First-principles data

ZnO (P63mc), interstitial Na at the threading edge (a-type) dislocation, Burgers vector 1/3⟨11-20⟩, line along [0001], glide plane (1-100), core structure: 8 ring, one defect per 10.4 Å of line
functional: DFT (r2SCAN)
remark: this method missed its lab check in Si; the core shifts or is rebuilt, so it depends on the defects' spacing
Eb to the dislocation (q = +1, Eb > 0 attractive): 1.49 eV

amorphous In-Ga-Zn-O (In:Ga:Zn = 5:1:3), Zn atom (bonded to 5 O; 3.76 Å from the defect) at an O vacancy with one H 3.0 Å away (charge -1; as H on metal; the missing O was bonded to 1 Ga and 2 Zn; the metals nearest to the vacant site are Ga at 1.6 Å, Zn at 1.7 Å, Zn at 2.0 Å, Zn at 3.0 Å and Zn at 3.2 Å)
functional: DFT (r2SCAN)
remark: such values missed their lab check; a learned potential made the glass; it may ionize in a larger cell; metals trap two of the electrons, and in HSE06 such forms are almost never as stable as charge +1
QCC C_Q for Zn-67: 19.2 MHz
EFG asymmetry parameter η: 0.23

diamond cubic elemental silicon (Fd-3m, No. 227), complex of a substitutional bismuth dopant and a substitutional tellurium dopant (Bi_Si–Te_Si), net magnetization 0 μB (q = +1), 1 μB (q = 0)
functional: DFT (r2SCAN)
remark: it has rearranged away from the named sites; depends on the cell's size
mass-weighted lattice relaxation ΔQ between the +1 and 0 charge states: 0.73 amu^½ Å
largest atomic displacement between the +1 and 0 charge states: 0.05 Å

Br-covered Ag(111) at a coverage of 3.5 Br atoms/nm², starting from the clean surface, removal of one surface atom as AgBr(g), 0.86 nm² surface cell
functional: r²SCAN+rVV10
remark: not checked against measurements; an upper bound
energy cost of removal at the easiest site found, with any ligands abstracted from the surface: 3.83 eV

alpha-Al2O3 (R-3c), Mg on Al's site next to Si on Al's site, in its lowest form at each charge
functional: DD-r²SCAN
remark: the supercell may bias an open shell's anisotropy; not checked against measurements
slope of defect formation energy vs. (001) biaxial tensile strain, charge state +1, Fermi level at VBM: 0 meV/%
lowest slope of formation energy vs. tensile strain among defect orientations, uniaxial stress along [100], charge +1, Fermi level at the valence band maximum: -7 meV/%
strain coefficient of the formation energy (tension positive) for uniaxial loading along [100] with free lateral relaxation, most positive over orientations, charge +1, Fermi level at EV: 14 meV/%

bare Ge(100), with buckled dimers (p(2×2)), Ta atom (in C8H24N4Ta; bonded to 4 N, and to Ge of the surface) of the adsorbed product of the step Ta(NMe2)5 → Ta(NMe2)4* + NMe2*, coverage 0.78 per nm²
functional: PBEsol ΔSCF on r²SCAN+rVV10 geometries
remark: its lab check passed, but had no case like this; its calibration, in a metal, may not carry over; the product may have lower forms; less sure, as electrons probably drifted into a level that the hole pulls down; less sure for a transition metal in a compound
EB(Ta 4f7/2) (adsorbate-free surface E_vac = 0, calibrated to one experimental line): 29.13 eV

platinum dialuminide (PtAl2) (Fm-3m, No. 225), unsupported (100) film with a thickness of 1.67 nm, made, 11 atomic planes, both outermost planes Al, [011] transport at 300 K
functional: RPBE on rescaled r²SCAN geometries
remark: not checked against measurements
ballistic conductance per unit width: 16.0 G₀/nm
ballistic conductance per unit cross-sectional area: 0.734 ×10¹⁵ S/m²
area-normalized ballistic conductance relative to bulk: 0.849
conductivity relative to bulk at the same constant relaxation time: 0.786

gaseous PdCpF, name: (cyclopentadienyl)fluoropalladium
functional: G0W0@ωB97X-D3(BJ)//ωB97X-D3(BJ)
remark: not checked against measurements; a ground state's spin is unsure
EB of occupied level 19 (numbered from the HOMO, degenerate levels grouped): 19.0 eV
EB of occupied level 20 (numbered from the HOMO, degenerate levels grouped): 23.6 eV
EB of occupied level 21 (numbered from the HOMO, degenerate levels grouped): 28.1 eV
EB of occupied level 22 (numbered from the HOMO, degenerate levels grouped): 32.4 eV